trigonal Cs₂CeCl₆(0001) in P3̄m1, 6.0 Å film by MACE-MPA-0+D3(BJ) (machine-learned potential) → surface energy 0.16 J/m²
monoclinic SrCaMg₂Hg₄Al₄ in C2/m by DFT (r2SCAN) → volume 22.6 Å³ per atom
orthorhombic Cs₂PdTe₂(010) in Immm, 8.2 Å film by DFT (LDA) → electron affinity 2.65 eV
Zr4TiC5 in C2/m, Na substituting for Zr (site 1 of 2), 1 in 12 by DFT (r2SCAN) → density of states within about 0.4 eV of the Fermi level 0.294 states/eV per atom
tetragonal HfCu₄Zn₄(100) in I4/mmm, 16.8 Å film by DFT (r2SCAN) → mean distance to the nearest neighbour 2.567 Å, distance between the film's outermost nuclei 15.61 Å, shortest distance between two atoms 2.498 Å
orthorhombic Ba₂MgP₂(100) in Cmc2₁, 8.9 Å film by PET-OMat-S (machine-learned potential) → surface energy 0.68 J/m²
Sc4AgZnGa2 in R-3m, La substituting for Sc (8-fold site), 1 in 16 by DFT (PBEsol) → density of states within about 0.4 eV of the Fermi level 0.756 states/eV per atom
cubic Ta₂Co₆B in Fm3̄m, boron-site nitrogen (N_B), 1 in 4 by PBEsol+DMFT → largest lasting moment of a d shell in the paramagnet 0.148 μB, largest instantaneous moment of a d shell 1.446 μB
trigonal NbMo₃Fe₈ in P3m1, iron-site manganese (Mn_Fe) (site 4 of 4), 1 in 24 by hybrid DFT (HSE06) → density of states within about 0.4 eV of the Fermi level 0.383 states/eV per atom, spin polarisation near the Fermi level 20.12 %, net spin moment of the cell 66.53 μB, largest spin moment on one atom 2.966 μB
tetragonal HfZrRu₂Co₈ in P4̄m2 by DFT (r2SCAN) → calculated band gap 0.00 eV
SrCaSi in F-43m, (110) surface, 10.4 Å film by hybrid DFT (HSE06) → electron affinity 2.54 eV
tetragonal Sc₅RhAu₄(110) in P4/mmm, 7.0 Å film by DFT (PBEsol) → calculated band gap 0.00 eV
tetragonal La₄Ni₆Pt₂SiGe₇ in I4̄2m by DFT (PBEsol) → density of states within about 0.4 eV of the Fermi level 0.599 states/eV per atom, energy of mixing from La2Ni3PtGe4 and La2Ni3PtSi4 in the P-4m2 structure 2.736 meV/atom
Cs2MnF2Cl4 in I4/mmm, neutral H interstitial, 36-atom cell, from the pure elements by r²SCAN+rVV10 (remark: doubtful: it includes the strain energy of another functional's geometry) → defect formation energy 2.06 eV
trigonal W₂SSeTe₂ in P3m1, selenium-site arsenic (As_Se), 1 in 4 by r²SCAN+rVV10 → substitution energy 1.43 eV
HfPtSi in Pnma, Zn substituting for Pt, 1 in 8 by hybrid DFT (HSE06) → calculated gap between filled and empty levels 0.000 eV